First-principles data

adsorbed SiH2Cl on the Si-terminated tetragonal-phase WSi2(112) slab with a preadsorbed CH3 coverage of 4.8 nm⁻², lateral cell area: 1.24 nm² by rev-vdW-DF2 (remark: the surface itself rearranges; the layer rearranges into a higher form than its reference, and a lower one may exist) -> shortest bond from adsorbate Si to surface W 2.58 Å, shortest bond from adsorbate Si to surface Si 2.87 Å, longest Si-H bond length within the adsorbate 1.51 Å, Si-Cl bond length within the adsorbate 2.16 Å
SiH3(NMe2) adsorbed on bare WC(0001), ending in W, coverage 1.14 per nm², intact by vdW-DF2 -> shortest bond from adsorbate Si to surface W 2.60 Å